DFT results

[PET-MAD (a learned potential, unrelaxed)] Se in a void on the film side of the a-Ti0.50Si0.50/Si interface (wide sample 5, site 1, coordinated by 1 Ti and 5 Si): segregation energy with respect to a bulk site = -0.492 eV
[r2SCAN (VASP, unrelaxed, spin orbit: False)] substitutional indium dopant at the amorphous-Ti0.50Si0.50-on-Si contact (wide sample 9, atomic layer 1, Si site 1, neighbouring atoms: 1 Ti and 4 Si): segregation energy with respect to a bulk site = -0.6 eV, electron Schottky barrier shift ΔφBn = 0.098 eV